First-principles data

rev-vdW-DF2 predicts that Y substituting for Hf in 1T-HfTe2 (P-3m1) (1 in 9) (remark: doubtful) has a DOS within ~0.4 eV of E_F of 0.248 states/eV per atom.
LDA predicts that the (110) face of Mg4Ag5Bi (P4/mmm) (4.8 Å film) (remark: doubtful) has a DOS within ~0.2 eV of E_F of 0.399 states/eV per atom.